Calculated properties

Formula	Symmetry	Theory	Refractive index at long wavelengths	Electronic permittivity	Refractive index at 589 nm	Abbe number	Onset of direct absorption at 1 per μm [eV]	Calculated onset above band gap [eV]
cubic Fr$_2$RbCuF$_6$	Fm$\bar{3}$m, #225	r²SCAN shifted to the HSE06 gap	1.59	2.54	1.61	37	4.30	0.00